intermediate state of parallel-stacked bilayer GaSe midway between the AbbA BccB and AbbA CaaC configurations, P$_{⊥}$ = 2 GPa, sites bottom → top, anions uppercase by HSE06-D3(BJ) on r2SCAN+rVV10 geometries (remark: not checked against measurements; sensitive to the layer spacing, which this method didn't relax) => energy (enthalpy) relative to AbbA BccB stacking 37.32 meV per unit cell